First-principles data

Calculations on a free-standing (100) film of 6 cation layers cut from antipolar orthorhombic (Pbca) HfO2 (indexed on a 10.0 × 5.2 × 5.0 Å cell, with 2 × (O added as a peroxide) on each face per 26 Å² cell) with r²SCAN+rVV10 (remark: not checked against measurements) yield a surface stress along the 5.04 Å cell edge (tensile positive) of 3.12 N/m, a surface stress τ transverse to the 5.04 Å unit-cell edge (τ > 0 tensile) of 4.19 N/m and an absolute off-diagonal component of the surface stress tensor, with one axis along the 5.04 Å cell edge of 0.76 N/m.